O3 adsorbed on bare Ti-terminated TiN(111), coverage 1.08 per nm², reacted: split into 3 × O (on Ti), 2 O-O bonds opened / r2SCAN+rVV10 (remark: may include a change of the slab's magnetic state; the slab's magnetism is unchecked; the slab's magnetism is probably much exaggerated) / nonlocal dispersion component of E_ads -0.23 eV
adsorbed Ta(CH3O)(NH3) on ε-TaN(10-11) (N termination) / rev-vdW-DF2 / shortest Ta-N distance (adsorbate Ta, surface N) 2.03 angstrom / d_min(Ta_ads-Ta_surf) 2.87 angstrom / Ta-O bond length of the adsorbed species 1.89 angstrom / C-O bond length of the adsorbed species 1.41 angstrom / Ta-N bond length of the adsorbed species 2.31 angstrom
amorphous oxide with a metal composition of In:Ga:Zn = 1:3:6, Zn atom (bonded to 4 O at 1.92 to 2.01 Å), quenched structure 4, no defects / LAK on r2SCAN geometries (remark: such values missed their lab check; a learned potential made the glass) / QCC C_Q for Zn-67 -16.5 MHz
fluorite-type ZrH2, relaxed using the r2SCAN functional / r2SCAN + spin-orbit coupling + Boltzmann transport with a constant relaxation time (remark: the same calculation in r2SCAN missed its lab check on Hall coefficients for a constant mean free path; the lattice has imaginary phonons at 295 K in one or more functionals) / ordinary low-field Hall coefficient RH at 295 K (negative for electrons) -1.36 ×10⁻¹⁰ m³/C
glassy SiO2, reaction Si-O + CH3OH → Si-OCH3 + H-O of one molecule with one Si-O bond, breaking one 1.63 Å bond, chosen for its low saddle-point energy, between an attacked Si with 4 O ligands and a leaving O linking 2 Si at an angle of 125° / transition-state theory on r2SCAN+rVV10 (remark: not checked against measurements; a learned potential made the glass; may be several orders of magnitude too high; no tunnelling or back reaction) / intrinsic rate constant at 25 °C with the molecule in place at the bond (log10 of the value in s⁻¹) 6.6 / log10(r/s⁻¹) for the per-bond rate r at 25 °C and an equilibrium gas pressure of 1 bar 0.3
otherwise hydrogen-covered silicon (110) face, band of the antisymmetric deformation of SiH3 bonded to Si (2 modes per cell) at the reacting site after the step Si2H6(g) → Si2H5* + H* (at two bonded surface atoms (bare Si and bare Si)), in-plane cell area of 1.3 nm² / rev-vdW-DF2 (remark: not checked against measurements; the product may have lower forms) / out-of-plane IR intensity per cell 48 km/mol
the gas-phase dissociation Mo(OH)2 → Mo(OH) + OH / B2GP-PLYP-D3(BJ)//ωB97X-D3(BJ) (remark: not checked against measurements) / bond strength (BDE, 0 K) 4.33 eV
AlHI2* dissociation to AlHI* + I* at the (111) surface of copper / harmonic transition-state theory on r2SCAN+rVV10//rev-vdW-DF2 (remark: the same calculation in rev-vdW-DF2 missed its lab check on barriers; an adsorbate has partly split) / log10 of the backward rate constant in site⁻¹ s⁻¹ at 300 °C and unit coverages 11.5
AlN(10-10), with one NH2 on each top Al and one H on each top N, etch step *NH + HBr(g) → Br (held as an anion, near the surface but with no covalent bond to it) + *NH-H (HBr splitting its H-Br bond), surface area of 0.93 nm² per cell / RPBE//r2SCAN+rVV10 (remark: not checked against measurements; other bonds change too) / ΔE_rxn (separated reactants → product) -1.03 eV
single N-for-O substitution in amorphous-phase In2O3, O site with original O–In bond lengths of 2.09, 2.14, 2.21 and 2.27 Å, EF at the CBM, referenced to ½N2 and ½O2 / DD-PBE0 (remark: a learned potential made the glass; not checked against measurements, and a related check on crystals missed; a single hole may be bound too weakly; one site in one model) / formation energy of the defect in the 0 charge state 5.19 eV
hydroxylated anatase TiO2(001) with 4.7 terminal OH/nm², reaction O-H* + AlMe3 → O-AlMe2* + CH4 (first ligand exchange), A = 1.28 nm² per surface cell / RPBE//r2SCAN+rVV10 (remark: r2SCAN+rVV10 missed its lab check on barriers; other bonds change too) / Ea,rev (from adsorbed products) 1.39 eV
amorphous InGaZnO4 with 6.9 OH per nm², W atom (in F5W; bonded to 5 F, and to 2 O of the surface) of the adsorbed product of the step O-H* + WF6 → O-WF5* + HF, coverage 0.86 per nm² / r2SCAN on r2SCAN+rVV10 geometries (remark: one small patch, and a learned potential made the glass; the surface is metastable, as it has a lower form; the product may have lower forms; less sure, as electrons probably drifted into a level that the hole pulls down) / Bader charge of W with the core hole (hole charge included) 3.11 e / adsorbate Bader electron gain in the core-hole state (overstates charge transfer) 0.64